Computed values

MACE-MPA-0+D3(BJ) (machine-learned potential) run on monoclinic W2MoS3Se3 in Cm (remark: without LO-TO splitting) finished: highest optical phonon frequency at Γ = 430 cm⁻¹
MACE-MPA-0 (machine-learned potential) run on rhombohedral ordered InP0.8As0.2 in R3m (remark: without LO-TO splitting) finished: highest optical phonon frequency at Γ = 323 cm⁻¹
MACE-MPA-0 (machine-learned potential) run on hexagonal Nb2MoCN2 in P-6m2 (remark: without LO-TO splitting) finished: highest optical phonon frequency at Γ = 602 cm⁻¹
PET-OMat-S (machine-learned potential) run on tetragonal Fe2CoPd in P4/mmm (remark: without LO-TO splitting) finished: highest optical phonon frequency at Γ = 243 cm⁻¹
DFT-PBEsol run on tetragonal Fe2CoNi in P4/mmm (remark: without LO-TO splitting) finished: highest optical phonon frequency at Γ = 258 cm⁻¹
Stillinger-Weber (force field) run on tetragonal ordered Cd0.8Hg0.2Te in I-4 (remark: without LO-TO splitting) finished: highest optical phonon frequency at Γ = 200 cm⁻¹
PET-MAD-S 1.6+D3(BJ) (machine-learned potential) run on trigonal InGa2As2Sb in P3m1 (remark: without LO-TO splitting) finished: highest optical phonon frequency at Γ = 255 cm⁻¹
MEAM (force field) run on Bh CoPt in P-6m2 (remark: without LO-TO splitting) finished: highest optical phonon frequency at Γ = 213 cm⁻¹